Compound	Symmetry	Case	Method	Remark	Surface formation energy [J m⁻²]
fluorite-type NiSi2 (111) surface	-	t_film = 15.7 Å	PBEsol	doubtful: it includes the strain energy of another functional's geometry	1.23
ZrVNi4 (100) surface	C2/m, no. 12	t_film = 7.8 Å	LDA	doubtful: it includes the strain energy of another functional's geometry	2.66
ScGaN2	Pmc21	(010) surface, 5.9 Å film	PBEsol	-	1.73
NbReSi (10-10) surface	P-62m, no. 189	t_film = 17.8 Å	MACE-MPA-0 (machine-learned potential)	-	2.60
Hg2AsI (11-20) surface	R3m, no. 160	t_film = 6.8 Å	PBEsol	-	0.10
GaAlNAs (11-20) surface	P3m1, no. 156	t_film = 3.6 Å	PBE	-	0.03
Cd2Zn3S3Se2	R3m	(11-20) surface, 7.9 Å film	PET-OMat-S (machine-learned potential)	-	0.29
LiCrPBr (11-20) surface	P3m1, no. 156	t_film = 3.5 Å	PBEsol	-	0.56